With r²SCAN, we obtain for chalcopyrite NaPN2 [I-42d] a ΔHf of -0.77 eV/atom.
Calculations on delafossite PdRhO₂ with HSE yield a ΔHf of -0.75 eV/atom.
Calculations on Mo₂OsB₂ [Pnnm, no. 58] with r²SCAN yield a ΔHf of -0.37 eV/atom.
With r2SCAN+rVV10, we obtain for Au2GaBS4 [I-4] a ΔHf of -0.29 eV/atom.
With r2SCAN+rVV10, we obtain for Cs₂PbO₂ [P1̄, no. 2] a ΔHf of -1.43 eV/atom.
Calculations on SnGeO₃ [R3̄, no. 148] with HSE06+D3 yield a ΔHf of -1.60 eV/atom.
Calculations on TiOF [P4₂/m, no. 84] with r²SCAN yield a ΔHf of -3.35 eV/atom.
With r2SCAN+U, we obtain for Li₂Ti₃O₆ [Fdd2, no. 43] a ΔHf of -2.98 eV/atom.
Calculations on SrTiN₂ [P4/nmm, no. 129] with r²SCAN yield a ΔHf of -1.59 eV/atom.
With r²SCAN, we obtain for AgSn₄ [Ccce, no. 68] a ΔHf of 0.15 eV/atom.
Calculations on Zn4BeS5 [I-4] with r2SCAN+rVV10 yield a ΔHf of -1.02 eV/atom.
Calculations on NbAl3 [Pm-3m] with r²SCAN yield a ΔHf of -0.32 eV/atom. As measured, NbAl3 (I4/mmm) has a formation enthalpy of -28.4 kcal/mol (298 K).